the reaction Rh(hfac)(CO)2* → Rh(CO)2* + hfac* on Rh(111) precovered with 15.9 Zn per nm², 1.57 nm² cell, hfac: hexafluoroacetylacetonate / rev-vdW-DF2 / Rh-O bond length in the transition state (breaking bond): 2.70 Å / rigid-slab imaginary frequency at the first-order saddle point, given as a positive number: 76 cm^-1 / net charge on the adsorbate at the saddle point (Bader partitioning): -1.77 e / ZPE correction to the forward barrier: -0.08 eV